Simulation summary

formula	symmetry	functional	remark	enthalpy of mixing ΔH_mix from the R3m end members In₃GaTeSe₃ and Al₃GaTeSe₃ [meV/atom]
Al₅InGa₂Te₂Se₆	Pm	PBE0	doubtful: it includes the strain energy of another functional's geometry	-0.954